Calculated properties

With r²SCAN+SOC, we obtain for HfTi2Ga2 (P4/mbm) (remark: doubtful: it includes the strain energy of another functional's geometry) a formation energy of -0.48 eV/atom.
Calculations on BaAlP2O8 (P-3m1) with DFT (PBEsol) yield a formation energy of -2.60 eV/atom.
With HSE06 hybrid DFT, we obtain for NbV₂Cr₂₁ (C2/m) (remark: doubtful: the reference from which the result counts may be unsound) a formation energy of 0.90 eV/atom.
With r²SCAN+D3(BJ), we obtain for VSnPtSe6 (Cm) a formation energy of -0.53 eV/atom.